Computed values

SG4 run on As3B3Ga2Sb2 (space group Imm2) (remark: doubtful: it includes the strain energy of another functional's geometry) finished: formation enthalpy = 0.22 eV atom⁻¹
PBEsol run on IrTa (space group Pm-3m) finished: formation enthalpy = -0.25 eV atom⁻¹
HSE06 run on BiGeNa (space group P63mc) (remark: doubtful: it includes the strain energy of another functional's geometry) finished: formation enthalpy = -0.11 eV atom⁻¹
PBEsol run on Sr3Mg2P4 (space group C2/m) finished: formation enthalpy = -0.98 eV atom⁻¹
optB88-vdW run on BSe2Ta2 (space group R-3m) (remark: doubtful: it includes the strain energy of another functional's geometry) finished: formation enthalpy = -0.83 eV atom⁻¹
SCAN run on BiS3Sb (space group C2/m) (remark: doubtful: it includes the strain energy of another functional's geometry) finished: formation enthalpy = -0.26 eV atom⁻¹
mBEEF run on As4HgSc4Se (space group R3m) (remark: doubtful: it includes the strain energy of another functional's geometry) finished: formation enthalpy = -0.91 eV atom⁻¹
MACE-MPA-0 (machine-learned potential) run on SrHfTeO6 (space group P312) finished: formation enthalpy = -2.58 eV atom⁻¹
PBEsol run on delafossite CuFeO2 (space group R-3m) (remark: doubtful: it relaxed to a cell whose proportions differ from the given one's by over 8%) finished: formation enthalpy = -1.01 eV atom⁻¹; vs measured: formation enthalpy -122.5 kcal/mol (298 K)
HSE06 run on AuClI2K4 (space group Imma) finished: formation enthalpy = -1.39 eV atom⁻¹
rVV10 run on C56H62Si2 (space group P-1) finished: formation enthalpy = -0.12 eV atom⁻¹
PBEsol run on AlMn4 (space group I4/m) finished: formation enthalpy = -0.12 eV atom⁻¹
SCAN run on HfTa3Zr4 (space group Cmmm) (remark: doubtful: it includes the strain energy of another functional's geometry) finished: formation enthalpy = 0.18 eV atom⁻¹
vdW-DF-cx run on HfN4Nb3 (space group C2/m) finished: formation enthalpy = -1.50 eV atom⁻¹
r2SCAN run on SSe2Te2Zn5 (space group P1), P1-type order, 50% pairs of dissimilar atoms finished: formation enthalpy = -0.74 eV atom⁻¹
MS2 run on Ba2CuGe3Pt4 (space group P-4m2) (remark: doubtful: it includes the strain energy of another functional's geometry) finished: formation enthalpy = -0.63 eV atom⁻¹